Task: estimate the DFT-r2SCAN result for Ta2PtC (space group No. 194).
Answer: shear modulus μ 80 GPa and Young modulus 218 GPa

Q: What does DFT-r2SCAN give for SrH2Te2O8 (space group C2/c)?
A: The shear modulus μ is 19 GPa and the Young modulus is 50 GPa.

Q: What does DFT-r2SCAN give for Ca8Au3Si12 (space group No. 38)?
A: The shear modulus μ is 48 GPa and the Young modulus is 117 GPa.

Task: estimate the r2SCAN+rVV10 result for Hf6Be2PbSi4Te2 (space group No. 65).
Answer: shear modulus μ 70 GPa and Young modulus 170 GPa

Q: What does r2SCAN+rVV10 give for KHf2Se4 (space group No. 11)?
A: The shear modulus μ is 21 GPa and the Young modulus is 53 GPa.

Task: estimate the r2SCAN+U+rVV10 result for copper metasilicate (CuSiO3) (space group No. 10).
Answer: shear modulus μ 26 GPa and Young modulus 63 GPa

Task: estimate the DFT-r2SCAN result for NaCuI2 (space group P3m1).
Answer: shear modulus μ 9 GPa and Young modulus 24 GPa

Task: estimate the DFT-r2SCAN result for Sc7HfV7O28(CO4) (space group No. 8).
Answer: shear modulus μ 61 GPa and Young modulus 163 GPa

Q: What does DFT-r2SCAN give for Cr11Se18 (space group P2/m)?
A: The shear modulus μ is 26 GPa and the Young modulus is 66 GPa.

Q: What does DFT-PBEsol give for KS9 (space group No. 5)?
A: The shear modulus μ is 2 GPa and the Young modulus is 5 GPa.

Q: What does DFT-r2SCAN give for MgCrN2 (space group No. 166)?
A: The shear modulus μ is 149 GPa and the Young modulus is 361 GPa.

Task: estimate the DFT-r2SCAN result for MgSc7In8Te16 (space group No. 12).
Answer: shear modulus μ 23 GPa and Young modulus 58 GPa

Q: What does r2SCAN+U give for titanium dioxide (TiO2) (space group No. 63)?
A: The shear modulus μ is 32 GPa and the Young modulus is 88 GPa.
Experiment gives TiO2 (rutile, P42/mnm) a shear modulus of 109.48 GPa (single crystal, 298 K, Hill average from single-crystal constants, Brillouin scattering) and a Young's modulus of 283 GPa (ceramic).

Q: What does r2SCAN+rVV10 give for Rb2Ba4O5 (space group P-3m1)?
A: The shear modulus μ is 20 GPa and the Young modulus is 50 GPa.

Q: What does DFT-r2SCAN give for SrO (space group P21/c)?
A: The shear modulus μ is 47 GPa and the Young modulus is 118 GPa.
In the lab, SrO (cubic, Fm-3m) shows a shear modulus of 59 GPa (polycrystal, 293 K) and a Young's modulus of 143 GPa (polycrystal, 293 K, isotropic average from single-crystal data).

Q: What does DFT-r2SCAN give for AgNb3Se6 (space group No. 36)?
A: The shear modulus μ is 20 GPa and the Young modulus is 52 GPa.

Q: What does r2SCAN+U+rVV10 give for Cu3B2O6 (space group No. 2)?
A: The shear modulus μ is 43 GPa and the Young modulus is 114 GPa.

Task: estimate the DFT-r2SCAN result for RbIr4GaAl2Si (space group P4/nmm).
Answer: shear modulus μ 23 GPa and Young modulus 56 GPa

Task: estimate the DFT-r2SCAN result for Hf3TiTa4Si9P3S4 (space group No. 99).
Answer: shear modulus μ 96 GPa and Young modulus 239 GPa

Q: What does DFT-r2SCAN give for PdPt5 (space group No. 123)?
A: The shear modulus μ is 57 GPa and the Young modulus is 159 GPa.

Q: What does r2SCAN+rVV10 give for ThNiBN (space group P4/nmm)?
A: The shear modulus μ is 105 GPa and the Young modulus is 271 GPa.

Task: estimate the DFT-r2SCAN result for Lu2NiSb2 (space group No. 115).
Answer: shear modulus μ 50 GPa and Young modulus 124 GPa

Q: What does DFT-r2SCAN give for HfTi3PtB7 (space group No. 164)?
A: The shear modulus μ is 181 GPa and the Young modulus is 434 GPa.

Q: What does DFT-r2SCAN give for ThPtIn (space group No. 189)?
A: The shear modulus μ is 48 GPa and the Young modulus is 127 GPa.